When the reaction Hf(MeCp)2Me(OMe) → C14H19HfO* + H* (by C-H scission; Hf(MeCp)2Me(OMe) = methoxo(methyl)bis(methylcyclopentadienyl)hafnium) at a full inhibitor layer of butanethiol (bound by BuSH → C4H9S* + ½ H2; 6.1 per nm²), less one molecule per cell, on bare W(110) (1.48 nm² cell) is calculated with r2SCAN+rVV10 (remark: an unconfirmed saddle; the reference layer relaxed to a lower form), the d(C–H) of the reacting pair at the TS is 1.61 Å, the d(H–W) of the reacting pair at the TS is 1.83 Å and the d(C–W) of the reacting pair at the TS is 2.48 Å.

When the reaction HfCp2Me2 → C12H15Hf* + H* (by C-H scission; HfCp2Me2 = bis(cyclopentadienyl)dimethylhafnium) at a full inhibitor layer of acetylacetone (enol) (bound by Hacac → C5H7O2* + ½ H2; 2.5 per nm²) on bare Ru(0001) (1.57 nm² cell) is calculated with r2SCAN+rVV10 (remark: the inhibitors move aside, over an unknown barrier), the d(C–H) of the reacting pair at the TS is 1.55 Å, the d(H–Ru) of the reacting pair at the TS is 1.64 Å and the d(C–Ru) of the reacting pair at the TS is 2.10 Å.